First-principles data

ScAuSi (F-43m, No. 216) by DFT (r2SCAN) → density 7.667 g/cc, mean nearest-neighbor separation 2.668 Å, lattice parameter along the a axis 6.162 Å, ⟨d_NN⟩ (Si site, 4-fold coordination) 2.668 Å
Mg3W2N6 (I4/mmm) by DFT-PBEsol → density 6.613 g/cc, mean nearest-neighbor separation 1.953 Å, lattice parameter along the a axis 3.855 Å, lattice parameter c 17.73 Å, average distance from the Mg site to its first coordination shell 2.357 Å
CsKLi2Cl4 (Cmmm, No. 65) by DFT (r2SCAN) → density 2.281 g/cc, mean nearest-neighbor separation 3.037 Å, lattice parameter along the a axis 8.828 Å, b-axis lattice constant 12.40 Å, lattice parameter c 4.357 Å, average distance from K to its 6 nearest neighbors 2.972 Å
HfMoN2 (Pmmn, No. 59) by DFT (r2SCAN) → density 11.59 g/cc, mean nearest-neighbor separation 2.206 Å, lattice parameter along the a axis 3.117 Å, b-axis lattice constant 4.381 Å, lattice parameter c 6.347 Å, ⟨d_NN⟩ (Mo site, 6-fold coordination) 2.218 Å
AgGa2BiTe2 (I-4m2) by DFT (r2SCAN) → density 6.291 g/cc, mean nearest-neighbor separation 2.713 Å, lattice parameter along the a axis 4.415 Å, lattice parameter c 19.27 Å, ⟨d_NN⟩ (Bi site, 4-fold coordination) 2.720 Å
NbPd2 (Cmcm, No. 63) by DFT (r2SCAN) → density 10.80 g/cc, mean nearest-neighbor separation 2.738 Å, lattice parameter along the a axis 8.397 Å, b-axis lattice constant 4.887 Å, lattice parameter c 4.582 Å, ⟨d_NN⟩ (Pd site, 12-fold coordination) 2.807 Å
AuAs (P-3m1) by DFT (r2SCAN) → density 10.46 g/cc, mean nearest-neighbor separation 2.469 Å, lattice parameter along the a axis 4.098 Å, lattice parameter c 5.934 Å, ⟨d_NN⟩ (Au site, 3-fold coordination) 2.542 Å
Cu4SnSb (P4/mmm, No. 123) by DFT (r2SCAN) → density 8.581 g/cc, mean nearest-neighbor separation 2.563 Å, lattice parameter along the a axis 3.524 Å, lattice parameter c 7.709 Å, ⟨d_NN⟩ (Cu site, 10-fold coordination) 2.757 Å
W3NbC4 (P-6m2, No. 187) by DFT (r2SCAN) → density 13.46 g/cc, mean nearest-neighbor separation 2.197 Å, lattice parameter along the a axis 2.942 Å, lattice parameter c 11.39 Å, ⟨d_NN⟩ (Nb site, 6-fold coordination) 2.272 Å
PdFe8 (I4/mmm, No. 139) by DFT (r2SCAN) → density 8.370 g/cc, mean nearest-neighbor separation 2.464 Å, lattice parameter along the a axis 8.709 Å, lattice parameter c 2.894 Å, ⟨d_NN⟩ (Fe site, 12-fold coordination) 2.628 Å
CoNiAl2 (Pmc2_1, No. 26) by DFT (r2SCAN) → density 6.019 g/cc, mean nearest-neighbor separation 2.418 Å, lattice parameter along the a axis 4.025 Å, b-axis lattice constant 4.928 Å, lattice parameter c 4.773 Å, ⟨d_NN⟩ (Ni site, 11-fold coordination) 2.530 Å
IrNiCu (P3m1, No. 156) by DFT (r2SCAN) → density 14.01 g/cc, mean nearest-neighbor separation 2.515 Å, lattice parameter along the a axis 2.632 Å, lattice parameter c 6.211 Å, ⟨d_NN⟩ (Ir site, 12-fold coordination) 2.619 Å
Nb2Co2GaBi (I-42d, No. 122) by hybrid DFT (HSE06) → density 9.689 g/cc, mean nearest-neighbor separation 2.463 Å, lattice parameter along the a axis 5.851 Å, lattice parameter c 11.66 Å, average distance from Bi to its 4 nearest neighbors 2.570 Å
Ta2W3Ti2 (R-3m, No. 166) by DFT (r2SCAN) → density 14.50 g/cc, mean nearest-neighbor separation 2.718 Å, lattice parameter along the a axis 4.564 Å, lattice parameter c 19.22 Å, ⟨d_NN⟩ (Ti site, 8-fold coordination) 2.787 Å
Ba3La4S9 (R3) by DFT (r2SCAN) → density 4.033 g/cc, mean nearest-neighbor separation 2.904 Å, lattice parameter along the a axis 7.473 Å, lattice parameter c 32.08 Å, average distance from the S site to its first coordination shell 3.023 Å
Ga5SbAs4 (I-4m2, No. 119) by DFT (r2SCAN) → density 5.348 g/cc, mean nearest-neighbor separation 2.483 Å, lattice parameter along the a axis 4.079 Å, lattice parameter c 28.74 Å, ⟨d_NN⟩ (Sb site, 4-fold coordination) 2.596 Å